First-principles data

NaSrVF$_6$ in #149, neutral native Na interstitial (Na$_\text{i}$), 27-atom host supercell; r2SCAN+D3(BJ); M$_{tot}$ per cell: 7 Bohr magnetons; largest single-site spin moment (m$_{max}$): 1.903 Bohr magnetons
Al2O3 in Pbcn, Pd substituting for Al, 1 in 16; vdW-DF; M$_{tot}$ per cell: 1 Bohr magnetons; largest single-site spin moment (m$_{max}$): 0.545 Bohr magnetons
zinc metasilicate ilmenite, In on the Zn site (InZn), 1 in every 8 substituted; HSE06 (remark: doubtful); M$_{tot}$ per cell: 0.000 Bohr magnetons; largest single-site spin moment (m$_{max}$): 0.000 Bohr magnetons
CaV$_2$O$_5$ in #59, In on the vanadium site (In$_\text{V}$), 1 in every 8 substituted; r2SCAN+rVV10 (remark: not the ground state); M$_{tot}$ per cell: 6 Bohr magnetons; largest single-site spin moment (m$_{max}$): 0.775 Bohr magnetons
RbKFe$_2$Se$_4$ in #5, Pb on the Fe site (PbFe) (site 2 of 2), 1 in every 8 substituted; HLE17; M$_{tot}$ per cell: 4.006 Bohr magnetons; largest single-site spin moment (m$_{max}$): 3.443 Bohr magnetons
SbTe in #164, Mo on the Sb site (MoSb) (site 1 of 3), 1 in every 18 substituted; rVV10; M$_{tot}$ per cell: 2.985 Bohr magnetons; largest single-site spin moment (m$_{max}$): 2.161 Bohr magnetons
Mg2SiO4 in Fddd, Ga substituting for Si, 1 in 4; AM05; M$_{tot}$ per cell: 0.999 Bohr magnetons; largest single-site spin moment (m$_{max}$): 0.110 Bohr magnetons
α-gallia, Fe on the Ga site (FeGa), 1 in every 16 substituted; r2SCAN+rVV10; M$_{tot}$ per cell: 5 Bohr magnetons; largest single-site spin moment (m$_{max}$): 4.013 Bohr magnetons
scandium sesquisulfide in #148, Ti on the Sc site (TiSc) (site 1 of 3), 1 in every 12 substituted; LDA; M$_{tot}$ per cell: 1.001 Bohr magnetons; largest single-site spin moment (m$_{max}$): 0.488 Bohr magnetons
W2STe3 in P-3m1, Nb substituting for W (next to 6 Te), 8.33% Nb; r²SCAN (remark: doubtful); M$_{tot}$ per cell: 0.183 Bohr magnetons; largest single-site spin moment (m$_{max}$): 0.039 Bohr magnetons
beta-Mn$_3$Al$_9$Si, Zn on the Al site (ZnAl) (13-fold site), 1 in every 18 substituted; LDA (remark: doubtful: the moment doesn't fit the electron count, so bands are partly filled on this k-mesh); M$_{tot}$ per cell: 4.026 Bohr magnetons; largest single-site spin moment (m$_{max}$): 0.931 Bohr magnetons
Mg$_2$Cd$_2$ZnTe$_5$ in #119, neutral Zn monovacancy (VZn), 50-atom host supercell; M05 (remark: doubtful); M$_{tot}$ per cell: 2 Bohr magnetons
hcp nickel in #194, substitutional Zn (ZnNi), 1 in every 36 substituted; r²SCAN (remark: doubtful); M$_{tot}$ per cell: 22.65 Bohr magnetons
bixbyite indium sesquioxide, Co on the In site (CoIn) (site 1 of 2), 1 in every 16 substituted; GGA-PBEsol; M$_{tot}$ per cell: 4 Bohr magnetons; largest single-site spin moment (m$_{max}$): 2.934 Bohr magnetons
AuAlS$_2$ in #84, neutral Au monovacancy (VAu), 32-atom host supercell; mTASK; M$_{tot}$ per cell: 1 Bohr magnetons; largest single-site spin moment (m$_{max}$): 0.203 Bohr magnetons
K3B6O10Cl in R3m, neutral B vacancy (4-fold site), 60-atom cell; r2SCAN+rVV10; M$_{tot}$ per cell: 3 Bohr magnetons; largest single-site spin moment (m$_{max}$): 0.546 Bohr magnetons
K$_4$NaAt$_5$ in #166, Te on the At site (TeAt) (site 2 of 3), 1 in every 15 substituted; rVV10; M$_{tot}$ per cell: 1 Bohr magnetons; largest single-site spin moment (m$_{max}$): 0.382 Bohr magnetons
CaMnOS in #36, neutral native Mn interstitial (Mn$_\text{i}$), 32-atom host supercell; r²SCAN (remark: not the ground state); M$_{tot}$ per cell: 43 Bohr magnetons; largest single-site spin moment (m$_{max}$): 4.079 Bohr magnetons
Co$_4$Ni$_2$Cu in #156, Ru on the Co site (RuCo) (site 6 of 8), with 12.5% ruthenium; r²SCAN (remark: doubtful); M$_{tot}$ per cell: 15.65 Bohr magnetons
CdOsF$_6$ in #148, neutral Cd monovacancy (VCd), 32-atom host supercell; r2SCAN+rVV10; M$_{tot}$ per cell: 10 Bohr magnetons
ScNi$_2$AsO$_6$ in #146, Cd on the Sc site (CdSc), 1 in every 4 substituted; PBEsol+U; M$_{tot}$ per cell: 1 Bohr magnetons; largest single-site spin moment (m$_{max}$): 1.720 Bohr magnetons
2H-copper(I) aluminate, Rh on the Cu site (RhCu), with 25% rhodium; OFR2 (remark: doubtful); M$_{tot}$ per cell: 0.313 Bohr magnetons; largest single-site spin moment (m$_{max}$): 0.280 Bohr magnetons
CuRh2O4 in Fd-3m, N substituting for O, 1 in 16; HSE06; M$_{tot}$ per cell: 3 Bohr magnetons; largest single-site spin moment (m$_{max}$): 0.726 Bohr magnetons
Ga$_3$PAs$_2$ in #156, Te on the P site (TeP) (site 2 of 2), with 25% tellurium; GAM (remark: doubtful); M$_{tot}$ per cell: 0.131 Bohr magnetons; largest single-site spin moment (m$_{max}$): 0.020 Bohr magnetons